Simulation summary

GaInRh<sub>4</sub>Sc<sub>2</sub> in No. 123
functional: r²SCAN
resistivity at 300 K: 9.2 μΩ cm

AgNiSc<sub>2</sub> in No. 123
functional: r²SCAN
resistivity at 300 K: 21.0 μΩ cm

LuV6Sn6 in P6/mmm
functional: PBEsol + SOC
resistivity at 300 K: 84.0 μΩ cm

NiSi<sub>2</sub>P<sub>3</sub> in No. 44
functional: r²SCAN
resistivity at 300 K: 34.0 μΩ cm

Zn<sub>2</sub>PtMg in No. 139
functional: r²SCAN
resistivity at 300 K: 7.8 μΩ cm

L12 ZrPt3 in Pm-3m
functional: PBEsol + SOC
resistivity at 300 K: 12.0 μΩ cm

Er4Ni2InGe4 in C2/m
functional: r²SCAN
resistivity at 300 K: 47.0 μΩ cm

Cu<sub>3</sub>Si in No. 139
functional: r²SCAN
resistivity at 300 K: 5.8 μΩ cm
experimental value: Cu3Si (phase not stated): resistivity = 53 μΩ cm (film, 293 K)

Ag<sub>2</sub>PdMg<sub>3</sub> in No. 123
functional: r²SCAN
resistivity at 300 K: 4.4 μΩ cm

MgRh6P4 in P-6m2
functional: r²SCAN
resistivity at 300 K: 100.0 μΩ cm

NiCo<sub>5</sub> in No. 38
functional: GGA-PBEsol
resistivity at 300 K: 2.6 μΩ cm

PtGe<sub>2</sub> in No. 58
functional: PBEsol + SOC
resistivity at 300 K: 28.0 μΩ cm
experimental value: resistivity = 28.2 μΩ cm